Simulation summary

| Formula | Space group | System | Method | Remark | Net spin moment of the cell [μB] | Largest spin moment on one atom [μB] |
|---|---|---|---|---|---|---|
| monoclinic Sn2OF5 | C2/m, no. 12 | N at the O position, on 1 of 4 sublattice sites | DFT-r2SCAN | - | 1 | 0.172 |
| tetradymite-type Sb2SeTe2 | R-3m, no. 166 | Mn at the Sb position, on 1 of 14 sublattice sites | optB88-vdW | - | 4 | 3.770 |
| Rb9BaCu2Sb4 | P1 | middle pair | DFT-PBEsol | doubtful: the moment doesn't fit the electron count, so bands are partly filled on this k-mesh | 1.027 | 0.129 |
| tetragonal Ba2F2BrI | P4mm, no. 99 | neutral F self-interstitial, periodic cell with 24 atoms | DFT-PBEsol | doubtful | 0.333 | 0.096 |
| monoclinic LaAl3O6 | C2/c, no. 15 | Hf at the La position, on 1 of 4 sublattice sites | DFT-PBEsol | doubtful: the moment doesn't fit the electron count, so bands are partly filled on this k-mesh | 0.889 | 0.254 |
| In4P2AsSb | P3m1 | neutral In vacancy (next to 3 P and 1 Sb), 32-atom cell | DFT-r2SCAN | doubtful: the moment doesn't fit the electron count, so bands are partly filled on this k-mesh | 1.222 | 0.246 |
| epsilon-FeSi | - | Al at the Si position, on 1 of 16 sublattice sites | DFT-r2SCAN | doubtful: the moment doesn't fit the electron count, so bands are partly filled on this k-mesh | 17.96 | 1.408 |
| rhombohedral MgHgO2 | R-3m, no. 166 | Cu at the Mg position, on 1 of 13 sublattice sites | DFT-r2SCAN | - | 1 | 0.696 |